| Crystal | Space group | Case | Method | Remark | Result |
|---|---|---|---|---|---|
| NiCu2 | Fm-3m | Al-for-Ni substitution (AlNi), 1 in 8 | vdW-DF-cx | doubtful: it includes the strain energy of another functional's geometry | ΔE_sub -0.8 eV |
| B2NAs | Pm | neutral N antisite on the As site (NAs) (site 1 of 3), 24-atom cell | LDA | - | density of states within about 0.4 eV of the Fermi energy 0.161 states/eV per atom |
| SnGeO4 | I-4m2 | (100) surface, 5.9 Å film | r2SCAN | - | mean nearest-neighbour distance 1.879 angstrom; film thickness measured between the outermost atomic centers 5.015 angstrom; separation of the closest pair of atoms 1.735 angstrom |
| cubic K2SiF6 | Fm-3m | neutral H interstitial, 36-atom cell, from the pure elements | LDA | - | E_form 2.7 eV |
| SnWS4 | - | ultrathin sheet | PBE | - | lattice constant a 3.354 angstrom; unit cell dimension b 6.385 angstrom; mean nearest-neighbour distance 2.455 angstrom; z_max − z_min of the atomic positions 3.138 angstrom; average nearest-neighbor distance around W (CN = 6) 2.426 angstrom |
| hexagonal VSi2 | - | (0001) facet, 4.2 Å film | PBEsol | - | mean nearest-neighbour distance 2.434 angstrom; film thickness measured between the outermost atomic centers 2.325 angstrom; separation of the closest pair of atoms 2.434 angstrom |
| epsilon-In2S3 | - | (0001) facet, 11.6 Å film | PW91 | - | electron affinity (EA) 5.9 eV |
| RuCo5Ni | Cm | - | PBE | - | average volume per atom 11 Å³/atom |